Calculated properties

At the PBEsol level, As2Nb3P2Ta (space group No. 8) (+0.75% biaxial strain in the (001) plane) shows an E(ε) − E(0) of 1.392 meV per atom and an avg. in-plane stress (+ = tension) of 2.018 GPa.

According to MACE-MPA-0 (machine-learned potential), Co3Ge2S2 (space group No. 166) (+2.25% shear strain between [0001] and [1-100]) has an E(ε) − E(0) of 1.601 meV per atom and a shear stress of 1.604 GPa.

At the PET-OMat-S (machine-learned potential) level, IrCu7 (space group P4/mmm) (+5.4% shear strain between [100] and [001]) shows an E(ε) − E(0) of 10.03 meV per atom and a shear stress of 4.889 GPa.

According to PET-OMat-S+D3(BJ) (machine-learned potential), alpha-Bi2O5Se (space group No. 39) (+4.5% biaxial strain in the (010) plane) has an E(ε) − E(0) of 17.33 meV per atom and an avg. in-plane stress (+ = tension) of 3.461 GPa.